Computed values

HSE06 run on barium manganese copper silicide Ba4MnCuSi6 [Fmm2] (remark: not the ground state) finished: net spin moment = 0.36 μB per atom